DFT results

YScGa2N4 (space group I-4m2)
functional: GGA-PBEsol
hole mass (harmonic mean over directions): 0.502 m_e
median energy of the optical transitions: 5.282 eV